First-principles data

Compound & Functional & Distance to the closest Au atom at the energetically most favorable site [Å] & Adsorption height at the most stable site, measured from the clean surface's topmost atom [Å] & Atoms-in-molecules (AIM) charge at the lowest-energy site [e] & Absolute Hirshfeld spin moment of the adatom at its most stable site [μ_B] & E(hcp) − E(fcc) [eV] \\
\hline
individual C atom on the (111) surface of Au & r2SCAN+rVV10 & 1.99 & 0.81 & -0.29 & 0.00 & 0.050 \\